compound, space group, functional, result
PdTe4, P21/m, r2SCAN+rVV10, net magnetization 0.00 μB per atom
CrSeBr, Pmmn, r2SCAN+rVV10 fit to orders, magnon band width W_mag (fit to spin configurations) 80 meV; Curie–Weiss temperature ΘCW from exchange parameters fitted to magnetic orderings 336 K; Curie temperature TC in the mean-field approximation (energy-mapping method) 336 K; Dsw (energy-mapping method) 63 meV Å²